Calculated properties

CuMgCa5 [P4/mmm, no. 123] was studied in r²SCAN, where its imaginary part of the interband dielectric function at 0.5 eV equals 61, its imaginary part of the interband dielectric function at 0.75 eV equals 36, its imaginary part of the interband dielectric function at 1 eV equals 32, its imaginary part of the interband dielectric function at 1.25 eV equals 24, its imaginary part of the interband dielectric function at 1.5 eV equals 15 and its imaginary part of the interband dielectric function at 2 eV equals 5.8.

AuFeTi2 [P4/mmm, no. 123] was studied in r²SCAN, where its plasma frequency equals 4.53 eV, its square root of the mean-square Fermi velocity equals 4.19 ×10⁵ m/s, its interconnect figure of merit ρλ equals 10.6 ×10⁻¹⁶ Ω m², its lowest Drude plasma frequency equals 2.64 eV, its maximum plasma energy ħω_p equals 5.23 eV and its resistivity × MFP along the best axis equals 8.14 ×10⁻¹⁶ Ω m².

Within r²SCAN, Rh4Ni [Immm, no. 71] is found to have a Ni-3d N(EF) per eV per Ni atom of 1.20 and a Rh-4d N(EF) per eV per Rh atom of 1.29.

Sr8NiMn2N8 [C2/m] was studied in r²SCAN, where its volume per atom equals 19 Å³/atom.

K3Tb3PaS8 [R-3m] was studied in r2SCAN+rVV10, where its splitting between the top valence band and the next same-spin band equals 2.31 eV and its depth of the opposite-spin valence-band top below the VBM equals 2.27 eV.

Within r²SCAN, BaVS3 (barium vanadium trisulfide) [Pnma, no. 62] is found to have an electron effective mass of 2.50 m0.

UPa2Rb2Se6 [C2/m, no. 12] was studied in r2SCAN+rVV10, where its m(Pa) equals 1.23 μB and its m(U) equals 2.63 μB.

WCrBa2O6 [I4/mmm, no. 139] was studied in r2SCAN+U, where its net magnetization equals 0.0 Bohr magnetons per atom.